{"compound": "YMn2Ga2C", "space_group": "P4/mmm", "method": "r2SCAN+rVV10", "density of states N(E) averaged over approximately EF ± 0.4 eV [states/eV per atom]": 0.389, "spin polarisation near the Fermi level [%]": 26.54, "maximum local spin moment [μB]": 2.822}
{"compound": "indium manganese fluoride (InMnF3)", "space_group": "No. 40", "system": "(100) slab, 8.1 Å thick film", "method": "optB88-vdW", "remark": "not the ground state", "maximum local spin moment [μB]": 4.595}
{"compound": "Ge3N16Si5", "space_group": "No. 2", "method": "PET-OMat-S (machine-learned potential)", "formation energy from the elements [eV atom⁻¹]": -0.25}
{"compound": "intermetallic Fe2Pd7", "space_group": "No. 69", "method": "EAM (force field)", "VRH shear modulus G [GPa]": 55.71, "modulus of elasticity (Hill average) [GPa]": 152.6, "Poisson's ratio (Hill)": 0.369, "longitudinal sound velocity vl (polycrystalline) [km s⁻¹]": 4.892, "transverse sound velocity vt of the polycrystalline aggregate [km s⁻¹]": 2.228, "Debye temperature from elastic wave velocities [K]": 309.6}